| Crystal | System | Theory | Remark | Number of substrate bonds left broken |
|---|---|---|---|---|
| amorphous InGaZnO₄ (bare surface) | one impact of a neutral 25 eV H atom, perpendicular impact, aimed 0.86 Å laterally from an O atom lying 2.0 Å beneath the top and 1.02 Å from a Zn atom 2.0 Å beneath the top, 0 K slab | r2SCAN molecular dynamics | not checked against measurements; the slab is thin for this impact; one trajectory, not a mean; a learned potential made the glass | 0.00 |